* Al5P2As2Sb (R3m), (11-20) surface, 4.0 Å film: LDA ionization potential 5.80 eV
* monoclinic zinc tungstate (P2/c): mBEEF theoretical largest energy gap near the Fermi level 3.215 eV, theoretical energy gap between occupied and unoccupied states 3.215 eV
* monoclinic PdTa2Te6 (C2/m): PET-OMAD-S (machine-learned potential) (remark: doubtful: it includes the strain energy of another functional's geometry) ΔH_f -0.34 eV per atom
* FePt3 (I4/mmm), (100) surface, 3.9 Å film: r²SCAN net magnetization 1.17 μ_B/atom
* tetragonal Cl4CsH2Rb (I422): r2SCAN50 theoretical bandgap energy 9.42 eV
* monoclinic AsH4NaO5 (P2_1/m), Si atom occupying an As lattice site, 1/4 substitution: r²SCAN total spin moment per cell 1 Bohr magnetons, maximum site-projected spin moment 0.592 Bohr magnetons
* β-potassium tetrahydroborate(001), film 9.8 angstroms in thickness: HSE06 specific surface energy 0.11 J/m²
* trigonal Al3AsGaSb3(11-20) (P3m1), film 4.3 angstroms in thickness: LDA ionization potential 5.51 eV
* BaMgCdPAs (Cmc21): PET-MAD-S 1.6 (machine-learned potential) cell volume per atom 25.3 A^3/atom
* Mg4GaSn3 (P4/mmm), neutral Sn interstitial, 32-atom cell: PBEsol (remark: doubtful) average DOS within approximately ±0.4 eV of the Fermi level 0.431 states/eV per atom
* orthorhombic BaBi5(100) (Immm), film 7.6 angstroms in thickness: HSE06 average DOS within approximately ±0.2 eV of the Fermi level 0.592 states/eV per atom
* rhombohedral Rh2Sn4Zn (R-3m), neutral Sn-on-Zn antisite defect, 28 atoms per supercell, pure elements as reference: r²SCAN ΔE_f 0.26 eV
* rhombohedral Al2As7GaIn4 (R3m): B3PW91 theoretical largest energy gap near the Fermi level 1.053 eV, theoretical energy gap between occupied and unoccupied states 1.053 eV
* monoclinic Al3MoTi4 (Cm), neutral Ti-on-Al antisite defect (next to 3 Al, 2 Mo and 7 Ti), 32 atoms per supercell, pure elements as reference: LDA (remark: doubtful: it includes the strain energy of another functional's geometry) ΔE_f 0.67 eV
* tetragonal iron trigallide (P4_2/mnm): SCAN+rVV10 theoretical bandgap energy 0.59 eV
* Cd2H2O3, neutral O monovacancy (6-fold site) in a sheet, 28-atom supercell: r²SCAN ionization potential 2.16 eV
* cubic InNb15 (Pm-3m), neutral Nb monovacancy (site 4 of 4), 32-atom supercell: PBEsol average DOS within approximately ±0.4 eV of the Fermi level 1.092 states/eV per atom
* hexagonal NiSn5Y3 (P-62m): PBEsol (remark: doubtful: the cell is unstable against strain in DFT) single-crystal elastic constant C11 41.08 GPa, single-crystal elastic constant C12 121.9 GPa, single-crystal elastic constant C13 44.51 GPa, single-crystal elastic constant C33 121.5 GPa, single-crystal elastic constant C44 20.33 GPa
* monoclinic B2C2FeMn3 (Pm): LDA (remark: doubtful: it includes the strain energy of another functional's geometry) ΔH_f 0.05 eV per atom
* trigonal CoFe2Ni3 (P-3m1): MACE-MPA-0 (machine-learned potential) softest optical mode frequency at q = 0 (negative if unstable) 66.41 1/cm
* tetragonal Ba8Ca(110) (I4/mmm), film 9.0 angstroms in thickness: PET-MAD-S 1.6 (machine-learned potential) specific surface energy 0.29 J/m²
* tetragonal BaCaMn2O5 (P4/mmm), Bi atom occupying a Ca lattice site, 1/4 substitution: PBEsol+DMFT (remark: not the ground state) largest long-lived d-shell local moment in the paramagnetic state 3.959 Bohr magnetons, max. instantaneous d moment 4.056 Bohr magnetons
* Pt2Ni4Al5Ga (Imm2), middle pair: HISS average DOS within approximately ±0.4 eV of the Fermi level 0.283 states/eV per atom
* rhombohedral Ge2HfO6Ti(11-20) (R3m), film 11.2 angstroms in thickness: MACE-MPA-0 (machine-learned potential) specific surface energy 0.61 J/m²